Calculations on ZrZnGa2 (space group P4/mmm) with anisotropic Eliashberg theory in r²SCAN yield a superconducting transition temperature from anisotropic Eliashberg theory in r2SCAN, including any correction for spin-orbit coupling of 0.0 K.

Calculations on cubic MgTi<sub>3</sub>N<sub>4</sub> (space group Pm-3m) (spin-orbit: if heavy) with anisotropic Eliashberg theory in r²SCAN yield a superconducting transition temperature from anisotropic Eliashberg theory in r2SCAN, including any correction for spin-orbit coupling of 4.7 K.

With anisotropic Eliashberg theory in r²SCAN, we obtain for tetragonal Mg<sub>2</sub>TiIn<sub>4</sub> (space group I4/mmm) a superconducting transition temperature from anisotropic Eliashberg theory in r2SCAN, including any correction for spin-orbit coupling of 0.0 K.

With anisotropic Eliashberg theory in r²SCAN, we obtain for cubic Pd<sub>6</sub>Cd<sub>2</sub>H (space group Fm-3m) a superconducting transition temperature from anisotropic Eliashberg theory in r2SCAN, including any correction for spin-orbit coupling of 0.0 K.

Calculations on cubic V<sub>3</sub>Al<sub>2</sub>C (space group P4<sub>1</sub>32) with anisotropic Eliashberg theory in r²SCAN yield a superconducting transition temperature from anisotropic Eliashberg theory in r2SCAN, including any correction for spin-orbit coupling of 0.5 K.

Calculations on tetragonal ZrNi<sub>4</sub>P<sub>2</sub> (space group P4<sub>2</sub>/mnm) with anisotropic Eliashberg theory in r²SCAN yield a superconducting transition temperature from anisotropic Eliashberg theory in r2SCAN, including any correction for spin-orbit coupling of 0.9 K.

With anisotropic Eliashberg theory in r²SCAN, we obtain for hexagonal Zr<sub>4</sub>SiC<sub>3</sub> (space group P6<sub>3</sub>/mmc) a superconducting transition temperature from anisotropic Eliashberg theory in r2SCAN, including any correction for spin-orbit coupling of 1.6 K.

Calculations on tetragonal NiCu<sub>2</sub>Zn (space group P4/mmm) with anisotropic Eliashberg theory in r²SCAN yield a superconducting transition temperature from anisotropic Eliashberg theory in r2SCAN, including any correction for spin-orbit coupling of 0.0 K.

With anisotropic Eliashberg theory in r²SCAN, we obtain for orthorhombic Sc<sub>4</sub>GaS<sub>2</sub> (space group Cmcm) a superconducting transition temperature from anisotropic Eliashberg theory in r2SCAN, including any correction for spin-orbit coupling of 0.7 K.

With anisotropic Eliashberg theory in r²SCAN, we obtain for pyrite-type rhodium diselenide (space group Pa-3) a superconducting transition temperature from anisotropic Eliashberg theory in r2SCAN, including any correction for spin-orbit coupling of 10.9 K.

With anisotropic Eliashberg theory in r²SCAN, we obtain for Ru2B3 (space group P63/mmc) a superconducting transition temperature from anisotropic Eliashberg theory in r2SCAN, including any correction for spin-orbit coupling of 0.0 K.

Calculations on cubic Nb<sub>3</sub>Al<sub>2</sub>C (space group P4<sub>1</sub>32) with anisotropic Eliashberg theory in r²SCAN yield a superconducting transition temperature from anisotropic Eliashberg theory in r2SCAN, including any correction for spin-orbit coupling of 0.0 K.

With anisotropic Eliashberg theory in r²SCAN, we obtain for rhombohedral molybdenum triboride (MoB<sub>3</sub>) (space group R-3m) a superconducting transition temperature from anisotropic Eliashberg theory in r2SCAN, including any correction for spin-orbit coupling of 0.0 K.

Calculations on orthorhombic Sc<sub>2</sub>NiGaSi<sub>5</sub> (space group Amm2) with anisotropic Eliashberg theory in r²SCAN yield a superconducting transition temperature from anisotropic Eliashberg theory in r2SCAN, including any correction for spin-orbit coupling of 2.5 K.

With anisotropic Eliashberg theory in r²SCAN, we obtain for Mn5Si3-type Y<sub>5</sub>Si<sub>3</sub> a superconducting transition temperature from anisotropic Eliashberg theory in r2SCAN, including any correction for spin-orbit coupling of 0.0 K.

With anisotropic Eliashberg theory in r²SCAN, we obtain for Ru3Al2B2 (space group Cmmm) a superconducting transition temperature from anisotropic Eliashberg theory in r2SCAN, including any correction for spin-orbit coupling of 11.7 K.

Calculations on Ag2NdSi2 (space group I4/mmm, no. 139) with anisotropic Eliashberg theory in r²SCAN yield a superconducting transition temperature from anisotropic Eliashberg theory in r2SCAN, including any correction for spin-orbit coupling of 0.0 K.

Calculations on tetragonal LiBa<sub>2</sub>In<sub>7</sub> (space group P-4m2) with anisotropic Eliashberg theory in r²SCAN yield a superconducting transition temperature from anisotropic Eliashberg theory in r2SCAN, including any correction for spin-orbit coupling of 0.5 K.

With anisotropic Eliashberg theory in r²SCAN, we obtain for tetragonal Ti<sub>6</sub>CN<sub>2</sub> (space group P4<sub>2</sub>/mnm) a superconducting transition temperature from anisotropic Eliashberg theory in r2SCAN, including any correction for spin-orbit coupling of 0.1 K.

Calculations on MAX-phase niobium germanium carbide with anisotropic Eliashberg theory in r²SCAN yield a superconducting transition temperature from anisotropic Eliashberg theory in r2SCAN, including any correction for spin-orbit coupling of 0.5 K.

Calculations on tetragonal SrNdSi<sub>4</sub> (space group I-4m2) with anisotropic Eliashberg theory in r²SCAN yield a superconducting transition temperature from anisotropic Eliashberg theory in r2SCAN, including any correction for spin-orbit coupling of 2.0 K.

With anisotropic Eliashberg theory in r²SCAN, we obtain for hexagonal Mg<sub>4</sub>Al<sub>3</sub> (space group P6/mmm) a superconducting transition temperature from anisotropic Eliashberg theory in r2SCAN, including any correction for spin-orbit coupling of 1.7 K.

With anisotropic Eliashberg theory in r²SCAN, we obtain for La3RuAg (space group Pnma) a superconducting transition temperature from anisotropic Eliashberg theory in r2SCAN, including any correction for spin-orbit coupling of 2.6 K.

Calculations on orthorhombic Li<sub>2</sub>BaMg<sub>10</sub> (space group Fmmm) with anisotropic Eliashberg theory in r²SCAN yield a superconducting transition temperature from anisotropic Eliashberg theory in r2SCAN, including any correction for spin-orbit coupling of 0.2 K.

With anisotropic Eliashberg theory in r²SCAN, we obtain for tetragonal Li<sub>4</sub>BaPd<sub>2</sub> (space group P4<sub>2</sub>/mnm) a superconducting transition temperature from anisotropic Eliashberg theory in r2SCAN, including any correction for spin-orbit coupling of 0.0 K.

Calculations on orthorhombic SrPdIn<sub>4</sub> (space group Cmcm) with anisotropic Eliashberg theory in r²SCAN yield a superconducting transition temperature from anisotropic Eliashberg theory in r2SCAN, including any correction for spin-orbit coupling of 0.3 K.

With anisotropic Eliashberg theory in r²SCAN, we obtain for cubic La<sub>6</sub>Pd<sub>13</sub>Zn<sub>4</sub> (space group Im-3m) a superconducting transition temperature from anisotropic Eliashberg theory in r2SCAN, including any correction for spin-orbit coupling of 0.0 K.

Calculations on rhombohedral ScIn<sub>2</sub>Se<sub>4</sub> (space group R-3m) with anisotropic Eliashberg theory in r²SCAN yield a superconducting transition temperature from anisotropic Eliashberg theory in r2SCAN, including any correction for spin-orbit coupling of 6.9 K.

With anisotropic Eliashberg theory in r²SCAN, we obtain for orthorhombic YCu<sub>6</sub>In<sub>6</sub> (space group Immm) a superconducting transition temperature from anisotropic Eliashberg theory in r2SCAN, including any correction for spin-orbit coupling of 0.0 K.

Calculations on orthorhombic Sc<sub>2</sub>ZnS (space group Cmcm) with anisotropic Eliashberg theory in r²SCAN yield a superconducting transition temperature from anisotropic Eliashberg theory in r2SCAN, including any correction for spin-orbit coupling of 1.0 K.

Calculations on cubic Ti<sub>3</sub>GaC<sub>4</sub> (space group Pm-3m) with anisotropic Eliashberg theory in r²SCAN yield a superconducting transition temperature from anisotropic Eliashberg theory in r2SCAN, including any correction for spin-orbit coupling of 1.2 K.

With anisotropic Eliashberg theory in r²SCAN, we obtain for rhombohedral Ru<sub>4</sub>Rh<sub>5</sub> (space group R-3m) (spin-orbit: if heavy) a superconducting transition temperature from anisotropic Eliashberg theory in r2SCAN, including any correction for spin-orbit coupling of 1.0 K.